First-principles data

## monoclinic CdHf₂MgN₄ [P2/c]
r²SCAN results
net magnetic moment μ: 0.0 μ_B/atom

## monoclinic O₁₁Ta₄Tl₂ [C2/c]
HSE results
enthalpy of formation: -2.6 eV atom⁻¹

## orthorhombic Li₃SbTe₃ [Pna2₁]
r²SCAN+D4 results
average volume per atom: 28 Å³/atom

## CaAlAs [P4/nmm]
r²SCAN+rVV10 results
calculated band gap: 0.0 eV

## BaTm2Se4 [Pnma]
r²SCAN+rVV10 results
remark: 4f moments left out
net magnetic moment μ: 0.0 μ_B/atom

## tetragonal FeMn₂N₃(001) surface [I4/mmm]
r²SCAN results
remark: on (001), O next to Mn, H to N
adsorption energy ΔE_ads of H₂O dissociated into neighboring fragments, calculated with r2SCAN: -0.37 eV

## rhombohedral AlB₂InO₆ [R32]
DD-r²SCANH with spin-orbit coupling results
lowest direct band-to-band transition energy minus band gap in DD-r2SCANH: 0.36 eV

## LiZn5Ta5O17(SO4) [Cc]
r²SCANh results
calculated direct band gap: 4.89 eV
mass density: 6.44 g cm⁻³
ΔE vs. competing phases: 99 meV per atom

## orthorhombic GaGeIrPdTe₂ [Pca2₁]
rev-vdW-DF2 results
mass density: 9.39 g cm⁻³
ΔE vs. competing phases: 26 meV per atom
N(E_F): 0.07 per eV per atom

## tetragonal AgAlBeMgTe₄ [I-4]
a search for surface states (r²SCAN+rVV10) results
remark: may differ on a face or cut of like energy
calculated energy range of the band gap covered by surface states: 0.30 eV
calculated band gap narrowing due to occupied surface states: 0.00 eV
calculated extent of unoccupied surface states into the band gap: 0.30 eV

## orthorhombic CsLiO₄PRb [Pnma]
r²SCAN results
mass density: 3.97 g cm⁻³
E_coh: 4.67 eV atom⁻¹

## monoclinic Na₂O₉Si₄ [P2₁/c]
r²SCAN+rVV10 results
average volume per atom: 13 Å³/atom

## Sr2Ca7N6 [Cm], (201) surface
r²SCAN results
remark: may be polar
surface energy γ: 0.8 J/m2

## trigonal C₇Ta₈Zr₃(0001) surface [P-3m1]
r²SCAN results
surface energy γ: 3.1 J/m2

## tetragonal Mg₃PdSe₁₆Zn₁₂ [I-42m]
r²SCANh results
enthalpy of formation: -0.9 eV atom⁻¹

## tetragonal O₂Ru [I4/m]
r²SCAN results
shear elastic modulus: 38 GPa
modulus of elasticity in tension: 102 GPa

## rhombohedral Ag₈O₂₇Ru₈ [R3m]
r²SCAN results
mass density: 6.77 g cm⁻³
ΔE vs. competing phases: 28 meV per atom
E_coh: 4.21 eV atom⁻¹
N(E_F): 0.19 per eV per atom

## orthorhombic Co₂Mg₃O₈Sc₂ [Fmmm]
HSE results
enthalpy of formation: -2.6 eV atom⁻¹

## triclinic La₄O₁₃Si₄ [P-1]
LDA results
shear elastic modulus: 47 GPa
modulus of elasticity in tension: 121 GPa

## trigonal Co₂GaGe₂(01-11) surface [P-3m1], no spin
GGA-PBEsol results
surface energy γ: 1.4 J/m2

## monoclinic Al₁₀Si₂Sr₃ [C2/m]
r²SCAN results
bulk modulus K: 60 GPa

## rhombohedral CsHf₅N₈Sc₂ [R-3m]
r²SCAN results
shear elastic modulus: 120 GPa
modulus of elasticity in tension: 297 GPa

## trigonal I₆Mg₂Sr [P-31m]
HSE results
calculated band gap: 4.3 eV

## monoclinic Bi₁₆Te₂₃ [C2/m]
r²SCAN+rVV10 results
enthalpy of formation: -0.2 eV atom⁻¹